Calculated properties

formula, symmetry, case, functional, result
HfZrMo2N4, "P4/mmm, #123", -, GGA-PBEsol, density 10.01 g/cm³; mean distance to the nearest neighbour 2.193 Å; lattice constant a 3.115 Å; lattice constant c 8.847 Å; mean distance from the Mo site to its 6 nearest neighbours 2.206 Å
L12 ScPt3, -, +1.5% uniaxial strain along [001], GGA-PBEsol, density 16.86 g/cm³; mean distance to the nearest neighbour 2.781 Å; shortest distance from Pt to its first shell of neighbours 2.781 Å; longest distance from Pt to its first shell of neighbours 2.809 Å; mean transverse strain -0.497 %